DFT results

rSCAN predicts that Ta2Cr3NbC6 (Pmmm) (remark: doubtful: it includes the strain energy of another functional's geometry) has a ΔH_mix relative to Ta₅NbC₆ (Pmmm) and Cr₅NbC₆ (Pmmm) of 52.65 meV atom⁻¹.